Sc5Pt4Si6 (Immm, #71) by r2SCAN => plasma energy ħω_p 2.24 eV, vF,rms 3.45 ×10⁵ m/s, ρ0 × λ 37.8 ×10⁻¹⁶ Ω m², lowest free-carrier plasma energy 1.43 eV, largest principal value of ωp 2.99 eV, electrical resistivity times electron mean free path (ρ·λ) for transport along the best axis 23.9 ×10⁻¹⁶ Ω m²
TiNb2Pd (F-43m, #216) by r2SCAN => plasma energy ħω_p 3.39 eV, vF,rms 3.69 ×10⁵ m/s, ρ0 × λ 16.6 ×10⁻¹⁶ Ω m²
Zr2MnAl3 (R-3m, #166) by r2SCAN => plasma energy ħω_p 1.95 eV, vF,rms 1.83 ×10⁵ m/s, ρ0 × λ 27.1 ×10⁻¹⁶ Ω m², lowest free-carrier plasma energy 1.73 eV, largest principal value of ωp 2.31 eV, electrical resistivity times electron mean free path (ρ·λ) for transport along the best axis 20.4 ×10⁻¹⁶ Ω m²
Sc4BiP2 (Cmcm, #63) by r2SCAN => plasma energy ħω_p 2.20 eV, vF,rms 2.56 ×10⁵ m/s, ρ0 × λ 27.8 ×10⁻¹⁶ Ω m², lowest free-carrier plasma energy 1.17 eV, largest principal value of ωp 2.66 eV, electrical resistivity times electron mean free path (ρ·λ) for transport along the best axis 19.0 ×10⁻¹⁶ Ω m²
Y3Rh6Si5 (Pmmn) by r2SCAN => plasma energy ħω_p 2.80 eV, vF,rms 3.73 ×10⁵ m/s, ρ0 × λ 24.9 ×10⁻¹⁶ Ω m², lowest free-carrier plasma energy 2.21 eV, largest principal value of ωp 3.63 eV, electrical resistivity times electron mean free path (ρ·λ) for transport along the best axis 15.7 ×10⁻¹⁶ Ω m²
ScZrIn6 (P4/mmm) by r2SCAN => plasma energy ħω_p 4.86 eV, vF,rms 7.59 ×10⁵ m/s, ρ0 × λ 17.9 ×10⁻¹⁶ Ω m², lowest free-carrier plasma energy 4.73 eV, largest principal value of ωp 5.11 eV, electrical resistivity times electron mean free path (ρ·λ) for transport along the best axis 17.6 ×10⁻¹⁶ Ω m²
Sr4CuAgN2 (Amm2, #38) by r2SCAN => plasma energy ħω_p 1.30 eV, vF,rms 4.10 ×10⁵ m/s, ρ0 × λ 131 ×10⁻¹⁶ Ω m², lowest free-carrier plasma energy 0.29 eV, largest principal value of ωp 1.59 eV, electrical resistivity times electron mean free path (ρ·λ) for transport along the best axis 84.2 ×10⁻¹⁶ Ω m²
Cr6FeRh5 (Immm) by r2SCAN => plasma energy ħω_p 3.22 eV, vF,rms 2.42 ×10⁵ m/s, ρ0 × λ 12.3 ×10⁻¹⁶ Ω m², lowest free-carrier plasma energy 2.83 eV, largest principal value of ωp 3.63 eV, electrical resistivity times electron mean free path (ρ·λ) for transport along the best axis 9.96 ×10⁻¹⁶ Ω m²
HfZr2NiRh2In3 (Amm2, #38) by r2SCAN => plasma energy ħω_p 2.50 eV, vF,rms 3.30 ×10⁵ m/s, ρ0 × λ 29.2 ×10⁻¹⁶ Ω m², lowest free-carrier plasma energy 1.27 eV, largest principal value of ωp 3.93 eV, electrical resistivity times electron mean free path (ρ·λ) for transport along the best axis 12.8 ×10⁻¹⁶ Ω m²
Mn2Ni4Zn2C (I4/mmm, #139) by r2SCAN => plasma energy ħω_p 2.21 eV, vF,rms 3.28 ×10⁵ m/s, ρ0 × λ 35.8 ×10⁻¹⁶ Ω m², lowest free-carrier plasma energy 2.20 eV, largest principal value of ωp 2.21 eV, electrical resistivity times electron mean free path (ρ·λ) for transport along the best axis 34.8 ×10⁻¹⁶ Ω m²
Sc3MgC (Pmmm) by r2SCAN => plasma energy ħω_p 2.39 eV, vF,rms 3.14 ×10⁵ m/s, ρ0 × λ 29.8 ×10⁻¹⁶ Ω m², lowest free-carrier plasma energy 1.05 eV, largest principal value of ωp 3.08 eV, electrical resistivity times electron mean free path (ρ·λ) for transport along the best axis 18.1 ×10⁻¹⁶ Ω m²
La2PtCu5 (Cmcm) by r2SCAN => plasma energy ħω_p 3.45 eV, vF,rms 4.09 ×10⁵ m/s, ρ0 × λ 18.1 ×10⁻¹⁶ Ω m², lowest free-carrier plasma energy 2.34 eV, largest principal value of ωp 3.95 eV, electrical resistivity times electron mean free path (ρ·λ) for transport along the best axis 14.5 ×10⁻¹⁶ Ω m²
NdAl2Ge2 (P-3m1, #164) by r2SCAN => plasma energy ħω_p 4.64 eV, vF,rms 7.75 ×10⁵ m/s, ρ0 × λ 18.5 ×10⁻¹⁶ Ω m², lowest free-carrier plasma energy 2.05 eV, largest principal value of ωp 5.50 eV, electrical resistivity times electron mean free path (ρ·λ) for transport along the best axis 13.4 ×10⁻¹⁶ Ω m²
Sc4PdInAl2 (R-3m, #166) by r2SCAN => plasma energy ħω_p 3.20 eV, vF,rms 4.00 ×10⁵ m/s, ρ0 × λ 20.6 ×10⁻¹⁶ Ω m², lowest free-carrier plasma energy 3.11 eV, largest principal value of ωp 3.24 eV, electrical resistivity times electron mean free path (ρ·λ) for transport along the best axis 19.8 ×10⁻¹⁶ Ω m²
PdAu6Zn8 (R-3) by r2SCAN => plasma energy ħω_p 5.60 eV, vF,rms 8.23 ×10⁵ m/s, ρ0 × λ 13.7 ×10⁻¹⁶ Ω m², lowest free-carrier plasma energy 5.30 eV, largest principal value of ωp 6.17 eV, electrical resistivity times electron mean free path (ρ·λ) for transport along the best axis 12.1 ×10⁻¹⁶ Ω m²
Ag4Al3 (Cm, #8) by r2SCAN => plasma energy ħω_p 6.30 eV, vF,rms 8.91 ×10⁵ m/s, ρ0 × λ 12.1 ×10⁻¹⁶ Ω m², lowest free-carrier plasma energy 5.49 eV, largest principal value of ωp 6.67 eV, electrical resistivity times electron mean free path (ρ·λ) for transport along the best axis 10.7 ×10⁻¹⁶ Ω m²
Ta5NbTe12 (C2/m) by r2SCAN+rVV10 => plasma energy ħω_p 3.54 eV, vF,rms 4.77 ×10⁵ m/s, ρ0 × λ 19.5 ×10⁻¹⁶ Ω m², lowest free-carrier plasma energy 1.37 eV, largest principal value of ωp 4.23 eV, electrical resistivity times electron mean free path (ρ·λ) for transport along the best axis 13.9 ×10⁻¹⁶ Ω m²
CaNiGa3 (I4mm, #107) by r2SCAN => plasma energy ħω_p 5.86 eV, vF,rms 7.26 ×10⁵ m/s, ρ0 × λ 10.9 ×10⁻¹⁶ Ω m², lowest free-carrier plasma energy 5.73 eV, largest principal value of ωp 5.92 eV, electrical resistivity times electron mean free path (ρ·λ) for transport along the best axis 10.3 ×10⁻¹⁶ Ω m²
Au2SnSb (Pmmm) by r2SCAN => plasma energy ħω_p 9.31 eV, vF,rms 13.3 ×10⁵ m/s, ρ0 × λ 7.85 ×10⁻¹⁶ Ω m², lowest free-carrier plasma energy 9.01 eV, largest principal value of ωp 9.53 eV, electrical resistivity times electron mean free path (ρ·λ) for transport along the best axis 7.48 ×10⁻¹⁶ Ω m²
NiIr2Se5 (Cmcm) by r2SCAN+rVV10 => plasma energy ħω_p 1.31 eV, vF,rms 1.73 ×10⁵ m/s, ρ0 × λ 55.7 ×10⁻¹⁶ Ω m², lowest free-carrier plasma energy 0.47 eV, largest principal value of ωp 1.87 eV, electrical resistivity times electron mean free path (ρ·λ) for transport along the best axis 27.5 ×10⁻¹⁶ Ω m²
CoNi (P-6m2, #187) by r2SCAN => plasma energy ħω_p 7.17 eV, vF,rms 4.75 ×10⁵ m/s, ρ0 × λ 5.79 ×10⁻¹⁶ Ω m², lowest free-carrier plasma energy 6.81 eV, largest principal value of ωp 7.35 eV, electrical resistivity times electron mean free path (ρ·λ) for transport along the best axis 5.41 ×10⁻¹⁶ Ω m²
Sc3Ag9Zn2 (Immm, #71) by r2SCAN => plasma energy ħω_p 4.24 eV, vF,rms 4.60 ×10⁵ m/s, ρ0 × λ 14.0 ×10⁻¹⁶ Ω m², lowest free-carrier plasma energy 3.83 eV, largest principal value of ωp 4.80 eV, electrical resistivity times electron mean free path (ρ·λ) for transport along the best axis 10.3 ×10⁻¹⁶ Ω m²
Fe5Ga3 (Cmmm, #65) by r2SCAN => plasma energy ħω_p 5.38 eV, vF,rms 6.27 ×10⁵ m/s, ρ0 × λ 12.9 ×10⁻¹⁶ Ω m², lowest free-carrier plasma energy 5.25 eV, largest principal value of ωp 5.48 eV, electrical resistivity times electron mean free path (ρ·λ) for transport along the best axis 12.4 ×10⁻¹⁶ Ω m²
CeZn (Pm-3m) by r2SCAN => plasma energy ħω_p 3.40 eV, vF,rms 2.73 ×10⁵ m/s, ρ0 × λ 13.6 ×10⁻¹⁶ Ω m²